Calculated properties

Calculations on N-decorated O vacancy near the interface of amorphous Al2O3 on amorphous InGa3Zn2O8 (4.9 angstroms inside the InGa3Zn2O8 (amorphous) from interface 1) with r2SCAN (remark: one site in one model; a lower structure may be missing; the defect moves or rebonds away from this site; a nearby site is lower; a lower state of another sort isn't counted; includes a wider rearrangement of the stack; its depth differs with its charge; not checked against measurements) yield a binding energy (positive if bound) relative to a free N atom (Fermi level at the VBM of amorphous InGa3Zn2O8) of 3.34 eV.

Calculations on a V_S–N complex near the a-HfO2/1L-MoS2 interface (within 1L MoS2, 1.5 Å away from interface no. 1) with HSE06+D3(BJ) (remark: one site in one model; a nearby site is lower; a lower state of another sort isn't counted; a broken-symmetry spin state; not checked against measurements) yield a binding energy (positive if bound) relative to a free N atom (charge -1 before and after) of 6.44 eV.

Calculations on a V_O–N complex near the a-Al2O3/1L-MoS2 interface (1.5 angstroms inside the Al2O3 (amorphous) from interface 1) with HSE06+D3(BJ) (remark: one site in one model; includes a wider rearrangement of the stack; a lower structure may be missing; its depth differs with its charge; not checked against measurements) yield a binding energy (positive if bound) relative to a free N atom (Fermi level at mid-gap of monolayer MoS2) of 2.50 eV.

Calculations on (V_O + N) near the interface of amorphous Al2O3 with overlying orthorhombic Hf0.5Zr0.5O2(100) (0.0 angstroms inside the Al2O3 (amorphous) from interface 1) with r2SCAN (remark: one site in one model; a lower structure may be missing; includes a wider rearrangement of the stack; its depth differs with its charge; not checked against measurements) yield a binding energy (positive if bound) relative to a free N atom (Fermi level at the VBM of orthorhombic Hf0.5Zr0.5O2) of 3.50 eV.

With HSE06, we obtain for an O vacancy with added N near the interface of HfO2 on GaN(0001) (0.8 Å into the amorphous HfO2 from interface 1, the Ga face, (0001), of GaN against HfO2) (remark: one site in one model; includes a wider rearrangement of the stack; not checked against measurements) a binding energy (positive if bound) relative to a free N atom (charge +1 before and after) of 4.33 eV, a binding energy (positive if bound) relative to a free N atom (charge 0 before and after) of 4.95 eV and a binding energy (positive if bound) relative to a free N atom (Fermi level at the CBM of GaN) of 7.12 eV.

Calculations on N-decorated O vacancy near the interface of amorphous La2O3 on amorphous HfO2 (0.5 angstroms inside the HfO2 (amorphous) from interface 1) with HSE06 (remark: one site in one model; not checked against measurements) yield a binding energy (positive if bound) relative to a free N atom (charge 0 before and after) of 5.89 eV, a binding energy (positive if bound) relative to a free N atom (charge -1 before and after) of 8.75 eV and a binding energy (positive if bound) relative to a free N atom (Fermi level at the CBM of amorphous La2O3) of 8.43 eV.

Calculations on an O vacancy with added N near the interface of amorphous ZrO2 on amorphous Al2O3 (0.1 Å into the amorphous Al2O3 from interface 1) with HISS (remark: one site in one model; the defect moves or rebonds away from this site; a lower structure may be missing; an unsure charge correction; its depth differs with its charge; not checked against measurements) yield a binding energy (positive if bound) relative to a free N atom (Fermi level at the VBM of amorphous ZrO2) of 8.28 eV.

With HSE06, we obtain for a V_O–N complex near the interface of Al2O3 with Ga-terminated GaAs(001) (0.1 Å into the amorphous Al2O3 from interface 1, the upper cation-terminated (001) face of GaAs against Al2O3) (remark: one site in one model; not checked against measurements) a binding energy (positive if bound) relative to a free N atom (charge -1 before and after) of 7.07 eV.

With r2SCAN, we obtain for an O vacancy with added N near the Al2O3/GaN(0001) interface (amorphous Al2O3 on GaN(0001) (Ga face), interface no. 1, 0.8 Å from the interface into the Al2O3) (remark: one site in one model; not checked against measurements) a binding energy (positive if bound) relative to a free N atom (charge +1 before and after) of 4.16 eV, a binding energy (positive if bound) relative to a free N atom (charge 0 before and after) of 5.22 eV and a binding energy (positive if bound) relative to a free N atom (Fermi level at the CBM of GaN) of 6.80 eV.

Calculations on a regular Si-Si bond with an added N atom near the SiO2/Si(001) interface (0.2 angstroms inside the SiO2 (amorphous) from interface 2) with HISS (remark: one site in one model; the defect moves or rebonds away from this site; not checked against measurements) yield a binding energy (positive if bound) relative to a free N atom (Fermi level at the VBM of Si) of 5.80 eV and a binding energy (positive if bound) relative to a free N atom (Fermi level at mid-gap of Si) of 5.10 eV.

With HSE06, we obtain for N-decorated O vacancy near the interface of amorphous SiO2 on amorphous InGaZnO4 (0.8 angstroms inside the InGaZnO4 (amorphous) from interface 1) (remark: one site in one model; includes a wider rearrangement of the stack; not checked against measurements) a binding energy (positive if bound) relative to a free N atom (charge +1 before and after) of 4.35 eV.